Computed values

Formula & Symmetry & System & Theory & Result \\
\hline
orthorhombic LuYS$_3$(1 1 0) & Cmcm & film 3.6 angstroms in thickness & r2SCAN+rVV10 & electron affinity (EA) 4.45 eV \\
B2 ZnSc & Pm$\bar{3}$m & - & DFT (LDA) & density of states within about 0.2 eV of the Fermi energy 1.004 states/eV per atom; mean Fermi velocity ⟨v$_F$⟩ 3.300 10⁵ m/s \\